amorphous InGaZnO$_4$ generated with a cooling rate of 270 K/ps, In atom (bonded to 5 O; to 6 O without the defect; 2.79 Å from the defect) at interstitial H (charge +1; as a hydroxyl; nearest metals Ga at 2.4 Å, In at 2.6 Å, In at 2.8 Å, Zn at 2.9 Å and Ga at 3.1 Å)
functional: HSE06 on r2SCAN geometries
remark: such values missed their lab check, which had only other elements; a learned potential made the glass
quadrupole coupling constant C_Q of ¹¹⁵In: -298 MHz